* rutile SnO2 in P42/mnm, Pd_Sn, charge -1, spin 1/2, about C2h symmetry, nucleus: Sn with 6 O at 2.00 to 2.08 Å, 3.19 Å from the atom with the most spin, mean of 2 alike: PBEsol on HSE06 geometries (remark: the isotropic part lacks core polarization) Fermi contact term of the ¹¹⁹Sn hyperfine interaction 58.1 MHz, axial component b of the tin-119 hyperfine tensor (A∥ = A_iso + 2b) -7.38 MHz